First-principles data

At the GFN1-xTB (tight binding) level, zinc-blende indium monoarsenide ((001) biaxial strain, ε = -1.6%) shows a strain energy per atom of 1.980 meV per atom and an average of the two in-plane principal stresses (tension taken as positive) of -0.725 GPa.